DFT results

TiMnS4 (titanium manganese sulfide) [#10], substitutional iodine on the sulfur site (next to 1 Mn and 2 Ti), 1 of 24 replaced by rVV10 (remark: doubtful: it relaxed to a cell whose proportions differ from the given one's by over 8%) -> density of states within about 0.4 eV of the Fermi energy 0.377 states/eV per atom, spin polarization near the Fermi level -37.55 %, total spin moment per cell 17.02 μB, largest on-site spin moment 2.686 μB